DFT results

Compound & Space group & Theory & Remark & Volume [Å³/atom] \\
\hline
ZrCr$_{2}$SiC$_{4}$ & P3m1 & DFT-r2SCAN & - & 11.5 \\
Ru2CoNi4 & Imm2 & DFT-r2SCAN & doubtful & 11.5 \\